DFT results

## GePN3 [#4], atoms: as cut
G₀W₀@r²SCAN results
one-shot GW band gap: 6.05 eV

## α-GaGeTe
G₀W₀@r²SCAN results
one-shot GW band gap: 1.11 eV

## LiSiON [#29]
G₀W₀@r²SCAN results
one-shot GW band gap: 8.33 eV

## Sn3GeO8 [Immm]
G₀W₀@r²SCAN results
one-shot GW band gap: 2.98 eV